Simulation summary

Q: What does TASK give for In-vacancy defect near the interface between Al2O3 and In0.5Ga0.5As(110) (7.0 Å into In0.5Ga0.5As from interface 2, lower (110) face of In0.5Ga0.5As against Al2O3, site bonded to 4 As) (remark: one site in one model; one charge is only metastable; the defect moves or rebonds away from this site; the same calculation in HSE06 missed its lab check)?
A: The defect transition level (+3/+1) above EV of In0.5Ga0.5As is -0.15 eV and the defect transition level (+2/+1) above EV of In0.5Ga0.5As is -0.45 eV.